Simulation summary

DFT (LDA) run on rock-salt zirconium nitride in Fm-3m finished: electronic density of states near the Fermi level (within about 0.2 eV) = 0.332 states/eV per atom, average band velocity magnitude at E_F = 10.22 10⁵ m/s
PET-OMat-S (machine-learned potential) run on BaNiOSe in Cmcm finished: Hill-averaged shear modulus G_H = 27.44 GPa, E_VRH = 68.89 GPa
DFT (PBE) run on GaAlAsSb in Pmm2, -1% biaxial strain in the (001) plane finished: cell volume per atom = 26.5 Å3/atom
DFT (r2SCAN) run on Ga2AlAs3 in P3m1, on the lattice of Ga2AlP3 finished: harmonic mean of the directional hole effective masses = 0.216 m_e
DFT (PBE) run on Ge2Si3C3Sn2 in R3m finished: calculated band gap E_g = 0.00 eV
DFT (PBE) run on Mg5Se2Te3 in C2/m, +1.12% shear strain between [100] and [010] finished: strain energy per atom = 0.314 meV/atom, shearing stress = 0.369 GPa
HSEsol run on α-cristobalite silica in P4_12_12, +3.6% biaxial strain in the (001) plane, other dimensions held finished: calculated band gap E_g = 7.20 eV; vs expt.: unstrained SiO2 (quartz, P3121): band gap 9.0 eV (approximate)
PET-OMat-S (machine-learned potential) run on TiNiSi4 in F222, at 20 GPa finished: cell volume per atom = 11.9 Å3/atom